Simulation summary

We ran optB88-vdW//r²SCAN+rVV10 on Mo(CO)6 adsorbed on a full inhibitor layer of butyltrihydroxysilane (bound by Si(nBu)(OH)3 → SiC4H11O3* + ½ H2; 5.6 per nm²) on bare TiN(100) (1.78 nm² cell) (remark: not checked against measurements) and found that its adsorption energy for molecular (undissociated) adsorption, negative if favorable is -0.43 eV.
When the reaction HfCl4 → HfCl3* + Cl* at a full inhibitor layer of octylphosphonic acid (bound by OctPO3H2 → PC8H18O3* + ½ H2; 5.4 per nm²), less one molecule per cell, on pristine W(110) (in-plane cell area 1.48 nm², pressure of the gas 10 Pa) is calculated with transition-state theory on optB88-vdW//r²SCAN+rVV10 (remark: not checked against measurements; a structure isn't fully relaxed; an upper limit; from a constrained structure, not a true saddle; the reference layer relaxed to a lower form; the top may be a constrained point on the way into the layer; the true top may be higher; with estimated vibrations), the Arrhenius activation energy of the reaction from the adsorbed state at 250 °C is 2.04 eV, the log10 of the surface reaction rate constant relative to the adsorbed state, k in s⁻¹, T = 250 °C is -8.1 and the log10 of the reaction probability at 250 °C is -20.8.
We ran optB88-vdW//r²SCAN+rVV10 on the reaction [C8H18O3P]* + Ru(tmm)(CO)3 → [C8H18O3P]Ru(tmm)(CO)2* + CO (Ru(tmm)(CO)3 = tricarbonyl(trimethylenemethane)ruthenium) at a full inhibitor layer of octylphosphonic acid (bound by OctPO3H2 + OH* → PC8H18O3* + H2O; 4.1 per nm²) on amorphous SiO2 surface bearing 4.1 OH groups per nm² (simulation cell cross-section 1.45 nm²) (remark: not checked against measurements; from a constrained structure, not a true saddle; one patch of a glass that a learned potential made; the slab has a lower form) and found that its ΔETS (vs. separated reactants) is 3.65 eV and its ETS − EIS, with the adsorbed state as initial state (IS) is 4.42 eV.
We ran transition-state theory on rev-vdW-DF2//r²SCAN+rVV10 on the reaction O-[C3H9Si]* + HfCl4 → O-HfCl3* + [C3H9Si]Cl at a full inhibitor layer of (dimethylamino)trimethylsilane (bound by SiMe3(NMe2) + H* → SiC3H9* + C2H7N; 2.8 per nm²), less one molecule per cell, on hydroxylated wurtzite ZnO(0001), with 5.6 bridging OH per nm² (1.44 nm² cell, gas at 10 Pa) (remark: not checked against measurements; an unconfirmed saddle; the polar slab has an unscreened field; with estimated vibrations) and found that its log10 of the surface reaction rate constant relative to the adsorbed state, k in s⁻¹, T = 250 °C is -9.7.
We ran transition-state theory on optB88-vdW//r²SCAN+rVV10 on tricarbonyl(trimethylenemethane)ruthenium adsorbed on a full inhibitor layer of butylphosphonic acid (bound by BuPO3H2 → PC4H10O3* + H*; 2.8 per nm²) on native oxide of Co metal (wurtzite CoO(0001) model, 5.7 bridging OH groups per nm²) (in-plane cell area 1.40 nm², pressure of the gas 10 Pa) (remark: not checked against measurements; this method nearly closes the oxide's gap; with estimated vibrations) and found that its log10(θ) at adsorption-desorption equilibrium for the intact molecule, 250 °C, reactions ignored is -6.2.
When the reaction Hf(NMe2)4 → C8H23HfN4* + H* (by C-H scission; Hf(NMe2)4 = tetrakis(dimethylamido)hafnium) at a full inhibitor layer of phenol (bound by phenol → C6H5O* + ½ H2; 2.5 per nm²), less one molecule per cell, on pristine Ru(0001) (simulation cell cross-section 1.57 nm²) is calculated with rev-vdW-DF2//r²SCAN+rVV10 (remark: not checked against measurements), the E(adsorbed products) − E(separated reactants) is -0.96 eV.
When the reaction Hf(NMe2)4 → Hf(NMe2)3* + NMe2* (Hf(NMe2)4 = tetrakis(dimethylamido)hafnium) at a full inhibitor layer of aniline (bound by aniline → C6H6N* + ½ H2; 3.9 per nm²) on pristine Cu(100) (simulation cell cross-section 1.01 nm²) is calculated with r²SCAN+rVV10 (remark: an unconfirmed saddle; the inhibitors move aside, over an unknown barrier), the reacting Hf···N separation at the transition state is 3.04 Å and the reacting N···Cu separation at the transition state is 2.13 Å.
When the reaction MoOCl4 → MoOCl3* + Cl* on amorphous HfO2 surface bearing 6.7 OH groups per nm² (simulation cell cross-section 1.19 nm²) is calculated with r²SCAN+rVV10 (remark: this method missed its lab check on barriers; a lower path may exist; a proton moves first, over the path's highest saddle; one patch of a glass that a learned potential made; other bonds change too), the transition-state energy (relative to the separated reactants, after a proton's move) is -1.75 eV.
When the reaction Hf(NMe2)4 → Hf(NMe2)3* + NMe2* (Hf(NMe2)4 = tetrakis(dimethylamido)hafnium) at a full inhibitor layer of ethanol (bound by EtOH → C2H5O* + ½ H2; 7.8 per nm²) on bare TaN(100) (cubic, distorted) (in-plane cell area 1.54 nm², pressure of the gas 10 Pa) is calculated with transition-state theory on rev-vdW-DF2//r²SCAN+rVV10 (remark: not checked against measurements; a structure isn't fully relaxed; from a constrained structure, not a true saddle; its electronic state is in doubt; the ideal slab's distortion is peculiar to this cell; the inhibitors move aside, over an unknown barrier; with estimated vibrations), the log10 of the surface reaction rate constant relative to the adsorbed state, k in s⁻¹, T = 250 °C is -38.5.
When MoCl5 adsorbed on Mo(110) with a (2×1) array of threefold-coordinated O adatoms at a coverage of 0.5 ML (in-plane cell area 1.12 nm², pressure of the gas 10 Pa) is calculated with transition-state theory on optB88-vdW//r²SCAN+rVV10 (remark: not checked against measurements; includes a rearrangement of the surface; the adsorbed molecule has a nearly broken bond), the log10(θ) at adsorption-desorption equilibrium for the intact molecule, 250 °C, reactions ignored is 0.0.
We ran transition-state theory on HSE06-D3(BJ)//r²SCAN+rVV10 on the reaction WOCl4 → WOCl3* + Cl* at a full inhibitor layer of aniline (bound by aniline + OH* → C6H6N* + H2O; 4.5 per nm²) on amorphous Al2O3 with 7.2 OH per nm² (1.11 nm² cell, gas at 10 Pa) (remark: not checked against measurements; from a constrained structure, not a true saddle; its electronic state is in doubt; one patch of a glass that a learned potential made; the final products' energy is unknown; the slab has a lower form; with estimated vibrations) and found that its log10(net TOF / s⁻¹) at 250 °C, without competing reactions is -37.0, its log10(net TOF / s⁻¹) at 400 °C, without competing reactions is -29.2 and its log10(net TOF / s⁻¹) at 550 °C, without competing reactions is -24.2.
We ran HSE06-D3(BJ)//r²SCAN+rVV10 on the reaction O-H* + MoOCl4 → O-MoOCl3* + HCl on Si0.5Ge0.5(100) with OH on each dimer's Si and H on its Ge, on alternate sides of the row (simulation cell cross-section 1.22 nm²) (remark: r2SCAN+rVV10 missed its lab check on barriers; its electronic state is in doubt; one random arrangement of the alloy) and found that its ΔETS (vs. separated reactants) is -1.17 eV.